Computed values

[r2SCAN+rVV10] CF2 on Si(111) whose top Si atoms each carry one CH3, coverage 0.87 per nm², reacted: C2H3F2 (with CH3 from the surface, on Si) (remark: not checked against measurements; other products may be lower): reactive adsorption energy from the gas (negative if exothermic) = -2.24 eV